transition-state theory on ωB97M-V//r2SCAN+rVV10 predicts that the reaction O-H* + Ir(MeCp)(chd) → O-Ir(MeCp)(chd·H)* (Ir(MeCp)(chd) = (1,3-cyclohexadiene)(methylcyclopentadienyl)iridium) at a full inhibitor layer of (dimethylamino)trimethylsilane (bound by SiMe3(NMe2) + H* → SiC3H9* + C2H7N; 0.7 per nm²) on methylated a-SiO2 slab modeling SiOCH, bearing 2.8 Si-CH3 groups and 1.4 OH groups per nm² (A = 1.45 nm², P = 10 Pa) (remark: not checked against measurements; one patch of a glass that a learned potential made; the slab may have a lower form; with estimated vibrations) has a common logarithm of the forward reaction rate coefficient (per second, from the adsorbed state) at 250 °C of -7.3.

transition-state theory on HSE06-D3(BJ)//r2SCAN+rVV10 predicts that the reaction GaCl3 → GaCl2* + Cl* at a full inhibitor layer of aniline (bound by aniline + OH* → C6H6N* + H2O; 4.2 per nm²) on amorphous HfO2 with 6.7 OH per nm² (1.19 nm² cell, gas at 10 Pa) (remark: not checked against measurements; from a constrained structure, not a true saddle; one patch of a glass that a learned potential made; the constraint may raise the top; with estimated vibrations) has a common logarithm of the forward reaction rate coefficient (per second, from the adsorbed state) at 250 °C of 3.5.